Computed values

LAK with a full core hole on r²SCAN geometries run on a-In–Ga–Zn–O with cation ratio In:Ga:Zn = 1:2:1, O atom (neighbours Ga at 1.89 Å (which has 4 O), Ga at 1.91 Å (5 O), Zn at 2.14 Å (4 O), In at 2.29 Å (6 O)), quenched, defect-free, sample ID 3, 1 eV broadening applied, energy calibrant: measured ZnO peak (remark: not checked against measurements; a learned potential made the glass) finished: O K-edge σ_abs at peak 1 of 4 = 1.36 Mb, cross section at the 2nd of 4 maxima in the O K-edge NEXAFS = 0.73 Mb, photoabsorption cross-section σ at the 3rd of 4 O K-edge peaks = 0.60 Mb, oxygen K-edge X-ray absorption cross section at peak 4 of 4 = 0.38 Mb
HISS run on F interstitial in amorphous InGaZnO4, at a site where it rests at charge -1 as a fluoride ion, with F bonded to Zn at 1.98 Å, In at 2.23 Å, Zn at 2.36 Å, Zn at 2.39 Å, Fermi level at the conduction band minimum, against ½F2 (remark: a learned potential made the glass; not checked against measurements; one site in one model; includes a lasting rearrangement of the glass) finished: formation energy in charge state -1 = -4.00 eV
r²SCAN+rVV10//rev-vdW-DF2 run on Si atom adsorbed on the Rh(211) surface (remark: the same calculation in rev-vdW-DF2 missed its lab check; the slab's lower magnetic state isn't used) finished: E_form using SiH4 gas and H2 gas as references = -2.62 eV
r²SCAN+rVV10 with PBEsol's Born charges and ε∞ run on Ruddlesden-Popper Sr3Ti2O7 with 1 La for Sr and 1 Na for Sr in 2 formula units, lowest arrangement found, stress-free, space group P1, the ideal Ruddlesden-Popper cell's axes a ≤ b, single domain at 0 K and fixed strain (remark: this method missed its lab check; the cell is polar, so this may be a frozen ferroelectric's response) finished: εr along b between E = −1 and +1 MV/cm = 124, induced polarization along b at 1 MV/cm (stiffer sense) = 9.87 μC/cm2, Wst (1 MV/cm, E ∥ b, stiffer sense) = 4.51 J/cm³, P(1 MV/cm) − P(0) along the softer sense of b = 11.85 μC/cm2, energy-storage density W at E = 1 MV/cm (E ∥ b, softer polarity) = 4.73 J/cm³
LAK run on FeB-type YPt, relaxed using the r2SCAN functional, b the shortest axis and a the longest finished: (ρ₀λ)_a, constant mean free path = 14.6 ×10⁻¹⁶ Ω m², resistivity–mean free path product for transport along b, constant-λ approximation = 13.7 ×10⁻¹⁶ Ω m², resistivity–mean free path product for transport along c, constant-λ approximation = 24.4 ×10⁻¹⁶ Ω m², ρλ (constant λ, from direction-averaged σ) = 16.4 ×10⁻¹⁶ Ω m²
r²SCAN+rVV10 run on α-cristobalite SiO2(101) with single silanols (one OH per surface Si) at 4.9 per nm², reaction O-MoOCl3* + H2O → O-MoCl3(OH)2* (addition across a double bond; following O-H* + MoOCl4 → O-MoOCl3* + HCl; the grafted Mo is bonded to one O of the surface), 1.63 nm² surface cell (remark: not checked against measurements) finished: adsorption energy of the reactant before it reacts (negative values mean binding) = -0.96 eV, energy of reaction, from isolated reactants to product = 0.16 eV, reaction energy at the most stable site found, from separated reactants to product = 0.04 eV
r²SCAN run on amorphous In-Ga oxide (In:Ga = 1:1), In atom (with a share of the trapped electrons; neighbours O at 2.02, 2.16, 2.38 and 2.53 Å; nearest metal In at 2.94 Å; 1.75 Å from the defect) at an O vacancy (charge 0; the missing O was bonded to 4 In; nearest metals In at 1.7 Å, In at 2.1 Å, In at 2.5 Å, In at 2.6 Å and Ga at 3.8 Å) (remark: a learned potential made the glass; includes a lasting rearrangement of the glass) finished: gain ΔNs in sphere-integrated s-state occupation, referenced to the same atom in the defect-free system = 0.10
r²SCAN+rVV10 run on vacancy-compensated Sr-doped Pca2₁ Hf0.5Zr0.5O2, Sr on 6.25% of cation sites and vacancies on 3.12% of O sites, one Hf15Zr15Sr2O62 quasi-random supercell as a single-domain (001) film, equibiaxial strain of -2%, Voigt axes set with 1 on the long axis and 3 on the polarization vector counted from the fluorite structure finished: elastic constant C33 without internal-strain relaxation = 428 GPa